SbSeBr (Pnma): calculated and measured properties

### Density
| source | value | notes |
|---|---|---|
| measured | 5.57 g/cm³ | 298 K, X-ray |
| rev-vdW-DF2 | 5.37 g/cm³ | calculated |
| HSE06+D3 | 5.73 g/cm³ | calculated |
| r2SCAN+rVV10 | 5.37 g/cm³ | calculated |
| vdW-DF-cx | 5.53 g/cm³ | calculated |
| PBE+D3(BJ) | 5.514 g/cm³ | calculated |
| DFT-HSE06 | 4.85 g/cm³ | calculated |
| optB86b-vdW | 5.4 g/cm³ | calculated |
| HSEsol | 5.41 g/cm³ | calculated |
| r2SCAN+D4 | 5.29 g/cm³ | calculated |

### Band gap
| source | value | notes |
|---|---|---|
| measured | 1.84 eV | SbSI type |
| measured | 1.92 eV | single crystal, photoconductivity spectrum |
| DFT-HSE06 | 1.89 eV | calculated |
| MS2 | 1.38 eV | calculated |
| PBE+D3(BJ) | 1.20 eV | calculated |
| r2SCAN+rVV10 | 1.53 eV | calculated |
| optB86b-vdW | 1.23 eV | calculated |
| DFT (LDA) | 1.10 eV | calculated |
| GW (G0W0 from r2SCAN) | 2.15 eV | calculated |
| r2SCAN+D3(BJ) | 1.49 eV | calculated |
| HSE06+D3 | 1.81 eV | calculated |
| HSE06@PBE | 1.75 eV | calculated |
| PBEsol+D3(BJ) | 1.16 eV | calculated |
| rev-vdW-DF2 | 1.22 eV | calculated |
| HSE06 with spin-orbit coupling | 1.82 eV | calculated |
| r2SCAN+D4 | 1.58 eV | calculated |